Calculated properties

Formula & Space group & System & Functional & Average DOS within approximately ±0.4 eV of the Fermi level [states/eV per atom] \\
\hline
Ba2Mg17 & R-3m & - & MS2 & 0.512 \\
U2Co2Al & P4/mbm & Fe replacing Co (Fe_Co), 1 of 12 replaced & r²SCAN & 1.761 \\